r2SCAN+rVV10 run on clean Co(0001) surface, surface Co atom (bonded to 9 Co, and to Zn of the adsorbate; level with the adsorbate-free surface's top heavy atom; one of 3 alike) beside reacted ZnMe2 (split into CH3Zn (on Co) and CH3 (on Co)), adsorbed at a surface density of 1.19 × 10¹⁴ per cm² (remark: other products may be lower) finished: length of the shortest cobalt–cobalt bond = 2.39 angstrom, longest Co–Co bond length = 2.46 angstrom, Co–Zn bond length to the adsorbate = 2.53 angstrom